Calculated properties

β-TaNO (space group P21/c), (001) surface, 10.3 Å film by HSE06@PBE → E_vac − E_CBM 4.54 eV
(001) Ruddlesden-Popper PbBa2O4 surface, 13.3 Å film by optB88-vdW → E_vac − E_CBM 2.15 eV
SnPtS2Se2 (space group Pm), sheet, 3 layers by DFT (LDA) (remark: doubtful) → E_vac − E_CBM 5.63 eV
(110) CdO surface (space group F-43m), 10.8 Å film by DFT (r2SCAN) → E_vac − E_CBM 5.18 eV